DFT results

Crystal & Space group & System & Theory & Result \\
\hline
Sc2CuGa3 & P3m1 & - & PBEsol+SOC & density of states within about 0.2 eV of the Fermi level 0.243 states/eV per atom \\
CaPtSiGe2 & I4mm & -1.2% biaxial strain parallel to (110) & PBEsol+SOC & density of states within about 0.2 eV of the Fermi level 0.309 states/eV per atom \\
Rb2InBi & Cmcm & - & SG4 & density of states within about 0.2 eV of the Fermi level 0.762 states/eV per atom \\
TiPd2 & I4/mmm & -2% [001] uniaxial strain & TPSS & density of states within about 0.2 eV of the Fermi level 0.693 states/eV per atom; mean Fermi velocity 3.167 10⁵ m/s; energy relative to the unstrained cell 3.226 meV/atom; uniaxial stress, positive in tension -3.307 GPa \\